Computed values

Crystal & Symmetry & Theory & Result \\
\hline
C₃₄H₁₈O₂ & C2 & r²SCAN+rVV10 & mean Bader basin volume V_Bader of C 10.6 Å³; mean Bader basin volume V_Bader of H 6.5 Å³; mean Bader basin volume V_Bader of O 19.5 Å³ \\
Gd1 Pt1 Rh1 & Imma & r²SCAN & mean Bader basin volume V_Bader of Gd 16.4 Å³; mean Bader basin volume V_Bader of Rh 18.1 Å³; mean Bader basin volume V_Bader of Pt 20.3 Å³ \\
B6 Nb2 Ti3 & Cmmm & r²SCAN & mean Bader basin volume V_Bader of Ti 9.0 Å³; mean Bader basin volume V_Bader of Nb 13.8 Å³; mean Bader basin volume V_Bader of B 9.8 Å³ \\
Ca1 Mo1 N4 Sr2 & Pmn2₁ & r²SCAN & mean Bader basin volume V_Bader of Sr 19.3 Å³; mean Bader basin volume V_Bader of Ca 14.3 Å³; mean Bader basin volume V_Bader of Mo 12.6 Å³; mean Bader basin volume V_Bader of N 20.5 Å³ \\
NaPtF6 & R-3 & r²SCAN & mean Bader basin volume V_Bader of Na 8.3 Å³; mean Bader basin volume V_Bader of Pt 11.2 Å³; mean Bader basin volume V_Bader of F 15.7 Å³ \\
Pa & Fm-3m & r²SCAN & mean Bader basin volume V_Bader of Pa 25.1 Å³ \\
Fe4 Ga4 La3 & I-43m & r²SCAN & mean Bader basin volume V_Bader of La 24.1 Å³; mean Bader basin volume V_Bader of Fe 15.1 Å³; mean Bader basin volume V_Bader of Ga 23.4 Å³ \\
In1 Pd2 Ti2 & P4/mbm & r²SCAN & mean Bader basin volume V_Bader of Ti 10.6 Å³; mean Bader basin volume V_Bader of Pd 21.1 Å³; mean Bader basin volume V_Bader of In 21.4 Å³ \\
Co1 La3 S7 Si1 & P6₃ & r²SCAN & mean Bader basin volume V_Bader of La 20.6 Å³; mean Bader basin volume V_Bader of Co 11.8 Å³; mean Bader basin volume V_Bader of Si 5.4 Å³; mean Bader basin volume V_Bader of S 26.8 Å³ \\
As1 Ge5 Y8 & I-4 & r²SCAN & mean Bader basin volume V_Bader of Y 17.1 Å³; mean Bader basin volume V_Bader of Ge 34.7 Å³; mean Bader basin volume V_Bader of As 33.7 Å³ \\
K2 Rb1 Te3 & Cmcm & r²SCAN+rVV10 & mean Bader basin volume V_Bader of Rb 32.2 Å³; mean Bader basin volume V_Bader of K 24.6 Å³; mean Bader basin volume V_Bader of Te 55.3 Å³ \\
K2PbZrS4 & P2/m & r²SCAN+rVV10 & mean Bader basin volume V_Bader of K 20.9 Å³; mean Bader basin volume V_Bader of Pb 23.7 Å³; mean Bader basin volume V_Bader of Zr 13.2 Å³; mean Bader basin volume V_Bader of S 31.3 Å³ \\
Al2 Pt3 Sc1 & P6₃/mmc & r²SCAN & mean Bader basin volume V_Bader of Sc 10.4 Å³; mean Bader basin volume V_Bader of Pt 24.7 Å³; mean Bader basin volume V_Bader of Al 5.7 Å³ \\
Ga1 Pt5 Zn2 & Pbam & r²SCAN & mean Bader basin volume V_Bader of Pt 17.4 Å³; mean Bader basin volume V_Bader of Zn 9.8 Å³; mean Bader basin volume V_Bader of Ga 10.1 Å³ \\
NiRhPt2 & I4/mmm & r²SCAN & mean Bader basin volume V_Bader of Ni 10.1 Å³; mean Bader basin volume V_Bader of Rh 13.7 Å³; mean Bader basin volume V_Bader of Pt 16.0 Å³ \\
K2 La1 O4 Pu1 & P2/m & r²SCAN+U & mean Bader basin volume V_Bader of K 19.7 Å³; mean Bader basin volume V_Bader of La 19.2 Å³; mean Bader basin volume V_Bader of Pu 19.2 Å³; mean Bader basin volume V_Bader of O 16.6 Å³ \\
Ni4 Pt1 Se8 & C2/m & r²SCAN & mean Bader basin volume V_Bader of Ni 10.5 Å³; mean Bader basin volume V_Bader of Pt 18.2 Å³; mean Bader basin volume V_Bader of Se 22.8 Å³ \\
Ir3 Rh2 S8 & C2/m & r²SCAN & mean Bader basin volume V_Bader of Rh 15.3 Å³; mean Bader basin volume V_Bader of Ir 15.1 Å³; mean Bader basin volume V_Bader of S 18.1 Å³ \\
Al2 Rh1 Sc6 & P-62m & r²SCAN & mean Bader basin volume V_Bader of Sc 14.1 Å³; mean Bader basin volume V_Bader of Rh 35.7 Å³; mean Bader basin volume V_Bader of Al 36.3 Å³ \\
Ag1 In2 Na1 S4 & I-4 & r²SCAN+rVV10 & mean Bader basin volume V_Bader of Na 9.8 Å³; mean Bader basin volume V_Bader of Ag 23.7 Å³; mean Bader basin volume V_Bader of In 19.2 Å³; mean Bader basin volume V_Bader of S 32.5 Å³ \\
C₁₃H₁₅IO₄ & P1 & r²SCAN+rVV10 & mean Bader basin volume V_Bader of C 8.9 Å³; mean Bader basin volume V_Bader of H 6.1 Å³; mean Bader basin volume V_Bader of O 13.6 Å³; mean Bader basin volume V_Bader of I 45.7 Å³ \\
Al2 Sc1 Y1 & P4/mmm & r²SCAN & mean Bader basin volume V_Bader of Y 16.9 Å³; mean Bader basin volume V_Bader of Sc 13.5 Å³; mean Bader basin volume V_Bader of Al 27.5 Å³ \\
Ir2 La5 Sn1 & I4/mcm & r²SCAN & mean Bader basin volume V_Bader of La 25.8 Å³; mean Bader basin volume V_Bader of Ir 31.1 Å³; mean Bader basin volume V_Bader of Sn 43.8 Å³ \\
I6 Li2 Pu1 & P-31m & r²SCAN+rVV10 & mean Bader basin volume V_Bader of Li 4.2 Å³; mean Bader basin volume V_Bader of Pu 20.8 Å³; mean Bader basin volume V_Bader of I 48.6 Å³ \\
La8IrCu2 & C2/m & r²SCAN & mean Bader basin volume V_Bader of La 29.0 Å³; mean Bader basin volume V_Bader of Ir 35.9 Å³; mean Bader basin volume V_Bader of Cu 29.0 Å³ \\
C4H10N4O2 & C2/c & r²SCAN+rVV10 & mean Bader basin volume V_Bader of C 8.4 Å³; mean Bader basin volume V_Bader of H 5.8 Å³; mean Bader basin volume V_Bader of O 16.0 Å³; mean Bader basin volume V_Bader of N 10.4 Å³ \\
La2P3N7 & C2/c & r²SCAN & mean Bader basin volume V_Bader of La 18.9 Å³; mean Bader basin volume V_Bader of P 3.5 Å³; mean Bader basin volume V_Bader of N 14.3 Å³ \\
Ca1 In4 Rh1 & Pmma & r²SCAN & mean Bader basin volume V_Bader of Ca 15.4 Å³; mean Bader basin volume V_Bader of Rh 21.9 Å³; mean Bader basin volume V_Bader of In 25.2 Å³ \\
C₁₂H₂₂N₄ & P-1 & r²SCAN+rVV10 & mean Bader basin volume V_Bader of C 7.7 Å³; mean Bader basin volume V_Bader of H 6.2 Å³; mean Bader basin volume V_Bader of N 13.8 Å³ \\
Ga1 Pt1 V2 & P4/mmm & r²SCAN & mean Bader basin volume V_Bader of V 11.0 Å³; mean Bader basin volume V_Bader of Pt 21.4 Å³; mean Bader basin volume V_Bader of Ga 13.9 Å³ \\
C₉H₁₀AgClN₆O₄ & P-1 & r²SCAN+rVV10 & mean Bader basin volume V_Bader of Ag 20.1 Å³; mean Bader basin volume V_Bader of C 9.6 Å³; mean Bader basin volume V_Bader of O 16.7 Å³; mean Bader basin volume V_Bader of N 15.6 Å³; mean Bader basin volume V_Bader of H 5.8 Å³; mean Bader basin volume V_Bader of Cl 5.4 Å³ \\
Ca3V10O25 & P1 & r²SCAN+U & mean Bader basin volume V_Bader of Ca 13.1 Å³; mean Bader basin volume V_Bader of V 6.9 Å³; mean Bader basin volume V_Bader of O 14.3 Å³ \\